DFT results

ScCrAs₂ (R3̄m, No. 166)
functional: LDA
remark: doubtful: it includes the strain energy of another functional's geometry
heat of formation: -0.69 eV atom⁻¹

Mg₂InN (R3̄m, No. 166), (112̄0) slab, t_film = 6.4 Å
functional: PBEsol
calculated bandgap energy: 0.00 eV

FeNi₂GeO₆ (R3, No. 146), neutral vacancy on the iron sublattice, 40-site supercell
functional: r2SCAN
mean outward relaxation of the nearest neighbours around the defect: 0.107 Å
greatest distance moved by any host atom: 0.150 Å

Ti6Al2C (Fm-3m)
functional: PBEsol
total magnetic moment per atom: 0.21 μB per atom

stannite Cu₂ZnGeS₄, tin substituting for copper, 1 out of 10
functional: LDA
remark: doubtful: it includes the strain energy of another functional's geometry
energy of substitution: 2.45 eV

PtAu₂Cu₃ (C2/m, No. 12), neutral vacancy on the copper sublattice (next to 6 Au, 4 Cu and 2 Pt), 36-site supercell, all Δμ = 0 relative to the elemental phases
functional: PET-OMat-S (machine-learned potential)
formation energy: 0.77 eV

Y₂IrNi₃Ga₄ (P4̄m2, No. 115), neutral gallium-on-yttrium antisite, 30-site supercell
functional: PBEsol
mean outward relaxation of the nearest neighbours around the defect: -0.040 Å
greatest distance moved by any host atom: 1.158 Å

BaAu2GeTe4 (I222), (010) surface, 15.9 Å film
functional: PBEsol+D3(BJ)
CBM depth below vacuum: 4.61 eV

MgSnFeF₆ (C2, No. 5), (100) slab, t_film = 10.5 Å
functional: PBEsol
calculated bandgap energy: 0.35 eV

InGa₅S₆ (P3m1, No. 156), lead substituting for indium, 1 out of 4
functional: r²SCAN+rVV10
energy of substitution: 1.98 eV

InGa₆N₇ (R3, No. 146), neutral nitrogen self-interstitial, 28-site supercell, all Δμ = 0 relative to the elemental phases
functional: PBEsol
formation energy: 4.16 eV

Pb6S3Se2Te (P-3m1), neutral Se vacancy, 36-atom cell
functional: HSE06
mean outward relaxation of the nearest neighbours around the defect: -0.133 Å
greatest distance moved by any host atom: 0.330 Å

MgCd₂Se₃ (P3̄m1, No. 164), (101̄0) slab, t_film = 6.8 Å
functional: HSEsol
calculated bandgap energy: 1.56 eV

Sn₄Se₃S₅, isolated sheet
functional: HSE06@PBE
calculated bandgap energy: 1.76 eV

CoPt2Cu (R-3m), (11-20) surface, 13.4 Å film
functional: r2SCAN
average DOS within approximately ±0.2 eV of the Fermi level: 0.724 states/eV per atom
electron spin polarization in an energy window around EF: -36.37 %
maximum local spin moment: 2.245 μB

CaScTiPt2 (I-4m2), (100) surface, 10.9 Å film
functional: PBEsol
average DOS within approximately ±0.2 eV of the Fermi level: 1.061 states/eV per atom

Sr₂Rh₄AgSb₃ (P4̄m2, No. 115), gold substituting for rhodium (site 1 of 3), 1 out of 16
functional: BEEF-vdW
average DOS within approximately ±0.4 eV of the Fermi level: 0.666 states/eV per atom

LaC8 (P6/mmm)
functional: HSE06
mean atomic volume: 11.2 A^3/atom

Ti₃Ni₄ (R3̄, No. 148), tantalum substituting for titanium, 1 out of 12
functional: r2SCAN
a-axis lattice constant: 11.19 Å
c lattice constant: 5.002 Å
average distance from the dopant site to its 10 nearest neighbors: 2.627 Å
relative change in volume per atom: 0.622 %

In₃Al₂As₄Sb (C2, No. 5), magnesium substituting for aluminum (next to 4 As), 1 out of 6
functional: LDA
remark: doubtful: it includes the strain energy of another functional's geometry
energy of substitution: 0.40 eV

In₄NP₂As (Pm, No. 6), silicon substituting for arsenic, 1 out of 4
functional: r²SCAN+rVV10
energy of substitution: 1.75 eV

In2V2O7 (C2/m), Pb substituting for In, 12.5% Pb
functional: EV93
total spin moment ms of the cell: 6.999 μB
maximum local spin moment: 1.030 μB

Rb₂Pt₃S₄ (Fmmm, No. 69)
functional: evGW0@PBEsol
calculated largest Eg near the Fermi energy: 2.279 eV
calculated energy gap between occupied and unoccupied states: 2.279 eV

CoPdNi₂ (I4̄m2, No. 119), (100) slab, t_film = 5.4 Å
functional: PBEsol
maximum local spin moment: 2.025 μB